Calculated properties

When ZnGaAl4 (space group Cmcm) is calculated with r2SCAN meta-GGA, the main component Vzz of the EFG tensor at Zn is 1.20 ×10²¹ V/m², the asymmetry parameter η of the Zn EFG tensor is 0.24, the unsigned quadrupole coupling constant (QCC) of Zn is 3.55 MHz, the highest Zn NQR frequency is 1.05 MHz, the main component Vzz of the EFG tensor at Ga is -4.04 ×10²¹ V/m² and the asymmetry parameter η of the Ga EFG tensor is 0.31.